Y$_6$C$_3$SeS$_2$ (C2/m) by HSE06 hybrid DFT => calculated min. direct gap 0.66 eV, calculated E$_g$ (with SOC) 0.38 eV, calculated min. direct gap (incl. SOC) 0.66 eV
C$_7$H$_{10}$ClN (Pca2$_1$) by HSE06 hybrid DFT => calculated min. direct gap 5.28 eV, calculated E$_g$ (with SOC) 5.16 eV
BaMgBe2B2O6F2 (P-3c1, trigonal) by HSE06 hybrid DFT => calculated min. direct gap 8.24 eV, calculated E$_g$ (with SOC) 8.23 eV
WSe$_2$ (P$\bar{6}$m2) by HSE06 hybrid DFT => calculated min. direct gap 1.96 eV, calculated E$_g$ (with SOC) 1.46 eV, calculated min. direct gap (incl. SOC) 1.67 eV [expt.: WSe2 (2H, P63/mmc): smallest direct gap 1.78 eV (single crystal, 117 K, A exciton series limit, n = 2 to 5, thickness above 200 nm, exciton absorption series); WSe2 (phase not stated): band gap 1.2 eV (indirect, bulk, p-type)]
K$_2$Ag$_2$HfTe$_4$ (C222) by HSE06 hybrid DFT => calculated min. direct gap 2.16 eV, calculated E$_g$ (with SOC) 1.98 eV, calculated min. direct gap (incl. SOC) 2.14 eV
K$_2$VPN$_4$ (I$\bar{4}$) by HSE06 hybrid DFT => calculated min. direct gap 2.67 eV, calculated E$_g$ (with SOC) 2.48 eV
Rb$_3$La$_2$NpSe$_6$ (C2/m) by HSE06 hybrid DFT => calculated min. direct gap 2.33 eV
Hg$_4$TeS$_3$ (Pmn2$_1$) by HSE06 hybrid DFT => calculated min. direct gap 0.28 eV, calculated E$_g$ (with SOC) 0.20 eV, calculated min. direct gap (incl. SOC) 0.20 eV
LiAgUBr$_6$ (Pnn2) by HSE06 hybrid DFT => calculated min. direct gap 2.71 eV
Ba$_2$SrZr$_2$O$_7$ (I4/mmm) by HSE06 hybrid DFT => calculated min. direct gap 4.98 eV, calculated E$_g$ (with SOC) 4.77 eV
MgCr$_5$S$_8$ (I$\bar{4}$m2) by HSE06 hybrid DFT => calculated min. direct gap 1.72 eV
CaCuF$_5$ (C2/c) by r2SCAN meta-GGA => calculated min. direct gap 1.42 eV
monoclinic ErP$_5$O$_{14}$ by HSE06 hybrid DFT (remark: 4f levels left out) => calculated min. direct gap 7.56 eV
PbMnF$_6$ (Fm$\bar{3}$m) by HSE06 hybrid DFT => calculated min. direct gap 3.88 eV, calculated E$_g$ (with SOC) 3.75 eV
K$_2$BiPuSe$_4$ (P2/m) by HSE06 hybrid DFT => calculated min. direct gap 2.01 eV
Ca$_2$MnN$_2$ (C2/m) by HSE06 hybrid DFT => calculated min. direct gap 0.65 eV
Cs$_2$CaYbBi$_2$ (P$\bar{4}$m2) by r2SCAN+rVV10 => calculated min. direct gap 0.16 eV, calculated E$_g$ (with SOC) 0.00 eV
SrAsF$_5$ (Pbcm) by HSE06 hybrid DFT => calculated min. direct gap 6.90 eV, calculated E$_g$ (with SOC) 6.83 eV
NaLiPbO$_3$ (C2/m) by HSE06 hybrid DFT => calculated min. direct gap 2.91 eV, calculated E$_g$ (with SOC) 2.80 eV, calculated min. direct gap (incl. SOC) 2.91 eV
GaPaI$_6$ (C2/m) by HSE06 hybrid DFT => calculated min. direct gap 1.84 eV, calculated E$_g$ (with SOC) 1.56 eV, calculated min. direct gap (incl. SOC) 1.66 eV
TlSrPuBr$_6$ (P$\bar{3}$1c) by HSE06 hybrid DFT => calculated min. direct gap 3.40 eV
LiBaYS$_3$ (Cmcm) by r2SCAN meta-GGA => calculated min. direct gap 2.42 eV
Rb$_2$NaUF$_8$ (I$\bar{4}$m2) by HSE06 hybrid DFT => calculated min. direct gap 3.40 eV
Rb2Mg2S3 (C2/m) by HSE06 hybrid DFT => calculated min. direct gap 3.44 eV, calculated E$_g$ (with SOC) 3.38 eV